Computed values

monoclinic (P21/c) HfO2 with La on 12.5% of the cation sites and compensating vacancies on 3.12% of the O sites, clamped to the polar phase's (001) plane at -2% biaxial strain, in its own lowest orientation, one quasi-random Hf28La4O62 cell
functional: r2SCAN+rVV10
effective coordination number (ECN) of La: 6.4
average bond distance of La to its bonded neighbors: 2.374 Å
effective coordination number (ECN) of Hf: 6.4
average bond distance of Hf to its bonded neighbors: 2.104 Å
effective coordination number (ECN) of O: 3.2
average bond distance of O to its bonded neighbors: 2.116 Å

gas-phase reaction TaCl3(OiPr)2 → TaCl3(OiPr) + OiPr
functional: a collision-limit estimate on PBE0-D3(BJ)
remark: not checked against measurements
log10 of the upper-bound first-order rate constant (s⁻¹) in the high-pressure limit at 200 °C: -23.5
log10 of the upper-bound first-order rate constant (s⁻¹) in the high-pressure limit at 300 °C: -15.8
log10 of the upper-bound first-order rate constant (s⁻¹) in the high-pressure limit at 400 °C: -10.4

SiO2/4H-SiC (polar faces, model 4), C dangling bond (backed by three C, a C on a Si site of the top layer) with added F (charge 0; 0.2 Å into the 4H-SiC from the interface at the Si face (0001) of 4H-SiC; nearest its centre are C at 0.7 Å, F at 0.7 Å and C at 1.9 Å) in a stack
functional: PBEsol on HSE06 geometries
remark: atoms' shifts narrowly missed their lab check; one small model of the interface
initial-state shift in the 1s binding energy of one oxygen atom caused by the defect centered 3.6 Å away: -0.10 eV
initial-state shift in the 1s binding energy of one carbon atom caused by the defect centered 3.7 Å away: 0.04 eV

wurtzite AlN with Zn on 16.7% of the cation sites and Si on 16.7% of the cation sites, (0001) film at -3% biaxial strain, one quasi-random Al32Zn8Si8N48 cell, single domain
functional: GGA-PBEsol
remark: not checked against measurements
stress-form piezoelectric constant (e33): 0.80 C/m2
stress-form piezoelectric constant (e31): -0.76 C/m2
stress-form piezoelectric constant (e15): -0.55 C/m2
thin-film piezoelectric stress constant e31,f (clamped): -0.97 C/m2

Ru⁺ + CO + 2e⁻ product channel in the electron ionization of gas-phase Ru(CO)
functional: PBE0-D3(BJ)//ωB97X-D3(BJ)
remark: not checked against measurements; an atom's spin-orbit lowering may be too small
thermodynamic energy threshold E_thr at 0 K: 9.43 eV

amorphous 5:1:3 indium-gallium-zinc oxide, O atom (neighbours Zn at 2.01 Å (which has 4 O), In at 2.13 Å (5 O), In at 2.15 Å (5 O), Zn at 2.16 Å (4 O); 2.31 Å from the defect) at an O vacancy (charge +2; the missing O was bonded to 2 In, 1 Ga and 1 Zn; nearest metals In at 2.3 Å, In at 2.3 Å, Zn at 2.5 Å, Ga at 2.9 Å and In at 3.3 Å), 1 eV line broadening, absolute energy scale set by the measured peak of ZnO
functional: r2SCAN with a full core hole
remark: not checked against measurements; a learned potential made the glass; the structure isn't a minimum in HSE06; includes a lasting rearrangement of the glass
O K-edge absorption cross section at the 1st of 3 peaks: 0.88 Mb
σ_abs at O K-edge peak 2 of 3: 0.53 Mb
σ_abs at the 3rd of 3 O K-edge peaks: 0.69 Mb

dissociation step acacH(ad) → acac(ad) + H(ad) on the Co(0001) facet, Hacac: acetylacetone (enol), acac: acetylacetonate
functional: RPBE//rev-vdW-DF2
remark: not checked against measurements
energy change of the surface reaction, each species adsorbed on its own: -0.60 eV

Cu in Fm-3m, cubic, substitutional Y on the Cu site at the (111) extrinsic stacking fault
functional: r2SCAN meta-GGA
remark: not checked against measurements
segregation energy at the site closest to the fault plane (negative = bound): -0.077 eV

gaseous PdOF⁺, triplet, cation of: fluorooxopalladium
functional: ωB97X-D3(BJ)
r(Pd-O): 1.768 Å
r(Pd-F): 1.804 Å
∠F–Pd–O: 180 deg

a 4-layer stack of InSe in AbbA BccB CaaC AbbA stacking, sites lettered from the bottom, anions in capitals
functional: optB86b-vdW
remark: not checked against measurements
interlayer distance between the facing atomic planes of layers 1 and 2 from the bottom: 3.015 Å
interlayer distance between the facing atomic planes of layers 2 and 3 from the bottom: 3.011 Å
interlayer distance between the facing atomic planes of layers 3 and 4 from the bottom: 3.015 Å

hydroxylated m-HfO2(-111) [2.3 terminal + 2.3 bridging OH nm⁻², 1.5 OH nm⁻² → Br], 1.31 nm² supercell
functional: r2SCAN+rVV10
valence band maximum of the slab's upper half relative to vacuum: -6.81 eV
E_LUMO − E_vac for the upper half of the slab: -2.31 eV

splitting of adsorbed CO into carbon and oxygen adatoms on the (0001) surface of ruthenium precovered with 5.9 CO per square nanometer, supercell area of 1.02 nm²
functional: harmonic transition-state theory on optB88-vdW//rev-vdW-DF2
remark: the same calculation in rev-vdW-DF2 missed its lab check on clean surfaces' barriers; any barrier to entering the layer is left out
base-10 logarithm of the reaction probability per incident gas molecule at 300 °C, if not blocked by the layer: -5.8

Ti2AlC in P63/mmc, hexagonal, interstitial oxygen (O_i) diffusion, at the highest saddle for diffusion in three dimensions, O next to 1 Al and 3 Ti, host C displaced off the lattice sites
functional: r2SCAN meta-GGA
lowest of the three local vibrational mode energies of O (host atoms fixed): 43 meV
second-lowest of the three local vibrational mode energies of O (host atoms fixed): 67 meV
highest of the three localised-mode energies of oxygen (frozen host): 81 meV

diamond cubic Si, complex of substitutional aluminum and substitutional gold, charge +1, spin 1/2, about Cs symmetry, nucleus: Si with 3 Si at 2.33 to 2.37 Å and 1 Au at 2.45 Å, 4.12 Å from the atom with the most spin, mean of 2 alike
functional: HSE06 hybrid DFT
remark: rough, as it's sensitive to the k-mesh; the isotropic part lacks core polarization
²⁹Si a_iso: -13.1 MHz
²⁹Si dipolar hyperfine coupling T (A∥ = a_iso + 2T): -9.31 MHz

one Mo atom on free-standing monolayer 1T-HfS2 with one S vacancy in the upper face
functional: r2SCAN+rVV10
remark: this method missed its lab check
E_sheet + E_free atom − E_sheet+atom at the most stable site: 3.69 eV
ETS (through-sheet penetration, free atom = 0): -0.79 eV
lowest-energy-site energy with respect to bulk molybdenum: 2.30 eV
energy relative to bulk Mo at the transition state for passing through: 5.20 eV
energy relative to an adatom on the pristine sheet at its deepest site: -0.63 eV
energy relative to an adatom on the pristine sheet at the transition state for passing through: 2.27 eV

amorphous InGaZnO4 with a low mass density of 5.53 g cm⁻³, O atom (bonded to 1 Ga and 3 Zn; 3.34 Å from the defect) at an O vacancy holding one H (charge -1; as H on metal; the missing O was bonded to 3 In and 1 Ga; nearest metals Zn at 1.4 Å, In at 1.8 Å, In at 2.3 Å, Ga at 3.0 Å and Ga at 3.5 Å)
functional: r2SCAN meta-GGA
remark: not checked against measurements; a learned potential made the glass; metals trap two of the electrons, and in HSE06 such forms are almost never as stable as charge +1; includes a lasting rearrangement of the glass; without the cell's charged background, about 0.2 eV higher per unit of positive charge; with the core hole its sign may differ
O 1s binding energy shift in the initial-state approximation, relative to the O mean in the pristine film: 0.43 eV
initial-state O 1s core-level binding energy shift relative to the same atom in the defect-free structure: -0.18 eV

bare W(110), O atom (bonded to C and Hf) of intact adsorbed Hf(OMe)4, coverage 0.88 per nm²
functional: r2SCAN+rVV10
d(O–C): 1.40 Å
d(O–Hf): 1.92 Å
vertical offset Δz from the highest non-H atom of the pre-adsorption surface: 3.9 Å

amorphous ternary oxide containing indium and gallium in a mole ratio of 3 to 1, O atom (bonded to 4 In; 2.86 Å from the defect) at an O vacancy holding two H (charge 0; as two H on metals; the missing O was bonded to 2 In and 2 Ga; nearest metals Ga at 2.1 Å, In at 2.1 Å, Ga at 2.2 Å, In at 2.5 Å and Ga at 3.3 Å)
functional: r2SCAN meta-GGA
remark: not checked against measurements; a learned potential made the glass; with the core hole its sign may differ
O 1s binding energy shift in the initial-state approximation, relative to the O mean in the pristine film: 0.30 eV
initial-state O 1s core-level binding energy shift relative to the same atom in the defect-free structure: 0.12 eV

SiH3Cl adsorbed on fluorinated α-Al2O3(0001), with 15.3 bridging F per nm², coverage 0.73 per nm², intact
functional: HSE06-D3//r2SCAN+rVV10
remark: not checked against measurements
adsorption energy (negative if bound): -0.31 eV

bare Ru(0001) versus amorphous Si3N4 with 4.3 NH2 and 4.3 NH per nm², initial uptake of bis(ethylcyclopentadienyl)ruthenium after the inhibitor butylamine (100 Pa; a layer with a one-molecule gap in each cell wherever it stays), precursor at 10 Pa
functional: transition-state theory on optB88-vdW//r2SCAN+rVV10 (no better than guessing on published processes)
remark: r2SCAN+rVV10 missed its lab check on sticking probabilities; first steps on ideal surfaces, not a film's selectivity; one patch of a glass that a learned potential made; the limits are for a further step that takes 1 s or no time; the slab has a lower form; this approach missed its lab check on selectivity; uptake on Ru(0001) may be too high; uptake on Si3N4 is rough
lower estimate of log10 of the relative uptake rate, Ru(0001) vs. Si3N4, at T = 150 °C: 0.0
maximum log10 ratio of uptake rates, Ru(0001) over Si3N4, at 150 °C (upper bound): 20.6

gas-phase dissociative electron attachment e⁻ + SiMe3(OAc) → SiMe3⁻ + OAc
functional: ωB97M-V//ωB97X-D3(BJ)
remark: not checked against measurements
thermodynamic energy threshold E_thr at 0 K: 4.49 eV

the gas-phase reaction InMe2(iPr) → InHMe2 + propene
functional: transition-state theory on r2SCAN-D4//PBE0-D3(BJ)
remark: not checked against measurements
decadic logarithm of k∞ in s⁻¹ at a temperature of 200 °C: -2.7
decadic logarithm of k∞ in s⁻¹ at a temperature of 300 °C: 0.0
decadic logarithm of k∞ in s⁻¹ at a temperature of 400 °C: 1.9

F⁺ loss from the rearranged gas-phase CoFCl2⁺ ion to give CoCl2
functional: ωB97M-V//ωB97X-D3(BJ)
remark: not checked against measurements
D(0 K): 9.36 eV

NHNH adsorbed on N-terminated ε-TaN(10-11)
functional: optB88-vdW//rev-vdW-DF2
remark: the same calculation in rev-vdW-DF2 missed its lab check
adsorption energy E_ads (negative = bound): -4.56 eV
energy of formation from NH3(g) and H2(g): -1.38 eV